PET-OMAD-S (machine-learned potential) gives ZrNbN2 (R-3m) a heat of formation of -1.58 eV/atom.
PBE predicts that tetragonal PbTiO3 (P4mm) has a heat of formation of -2.31 eV/atom. Measurements on it find a formation enthalpy of -286.5 kcal/mol (distorted CaTiO3 type, 298 K).